{"compound": "CoCrO3", "space_group": "R-3", "method": "r2SCAN+U shifted to the HSE06 gap", "ordinary index n_o at 589 nm (E ⊥ c)": 2.57, "n (E ∥ c, λ = 589 nm)": 2.62}
{"compound": "AgSnO(PO4)", "space_group": "C2/c", "method": "r2SCAN shifted to the HSE06 gap", "RI at 589 nm (almost normal to the bc plane)": 1.80, "refractive index n for 589 nm light polarised at 5° to the c axis": 1.83, "n_b(589 nm)": 1.85}
{"compound": "zavaritskite (bismuthyl fluoride)", "method": "r2SCAN shifted to the HSE06 gap", "ordinary index n_o at 589 nm (E ⊥ c)": 2.21, "n (E ∥ c, λ = 589 nm)": 2.12, "expt.": "refractive index 2.213 (zavaritskite, at 589 nm, in the basal plane), refractive index 2.213 (zavaritskite, at 589 nm)"}
{"compound": "Ac2(CN2)S2", "space_group": "C2/m", "method": "r2SCAN shifted to the HSE06 gap", "n_b(589 nm)": 2.12, "refractive index n for 589 nm light polarised at 22° to the c axis": 2.15, "principal refractive index at 589 nm (14° from a)": 2.43}
{"compound": "Rb2O2", "space_group": "Cmce", "method": "r2SCAN shifted to the HSE06 gap", "refractive index along the a axis at 589 nm": 1.59, "n_b(589 nm)": 1.69, "n (E ∥ c, λ = 589 nm)": 1.64}
{"compound": "Sr3LaFe2O8", "space_group": "Amm2", "method": "r2SCAN+U shifted to the HSE06 gap", "refractive index along the a axis at 589 nm": 0.92, "n_b(589 nm)": 0.89, "n (E ∥ c, λ = 589 nm)": 2.40}
{"compound": "C10H8Br2CdN2", "space_group": "C2/c", "method": "r2SCAN+rVV10 shifted to the HSE06 gap", "refractive index n for 589 nm light polarised at 25° to the c axis": 1.69, "n_b(589 nm)": 1.96, "principal refractive index at 589 nm (42° from a)": 2.15}
{"compound": "CaAgInF6", "space_group": "P42nm", "method": "r2SCAN shifted to the HSE06 gap", "ordinary index n_o at 589 nm (E ⊥ c)": 1.49, "n (E ∥ c, λ = 589 nm)": 1.51}
{"compound": "YAgS2", "space_group": "P2/m", "method": "r2SCAN shifted to the HSE06 gap", "refractive index n for 589 nm light polarised at 27° to the c axis": 2.54, "n_b(589 nm)": 2.63, "principal refractive index at 589 nm (25° from a)": 2.65}
{"compound": "manganese orthoarsenate (Mn3(AsO4)2)", "space_group": "P21/c", "method": "r2SCAN+U shifted to the HSE06 gap", "n_b(589 nm)": 1.81, "refractive index n for 589 nm light polarised at 20° to the c axis": 1.82, "principal refractive index at 589 nm (46° from a)": 1.84}
{"compound": "K2PbMnCl6", "space_group": "C2/m", "method": "r2SCAN+U+rVV10 shifted to the HSE06 gap", "n_b(589 nm)": 1.85, "principal refractive index at 589 nm (3° from a)": 1.85, "n (λ = 589 nm, E nearly ⊥ ab)": 1.88}
{"compound": "SrCrOsO6", "space_group": "P312", "method": "r2SCAN shifted to the HSE06 gap", "ordinary index n_o at 589 nm (E ⊥ c)": 0.47, "n (E ∥ c, λ = 589 nm)": 2.75}